DFT results

According to GGA-PBE, orthorhombic SnZrO4 [Pnc2] has an average electron effective mass of 0.55 m₀.

According to r2SCAN meta-GGA, In2GaAlS6 [P-6m2] (at 1 GPa) has an average electron effective mass of 0.16 m₀.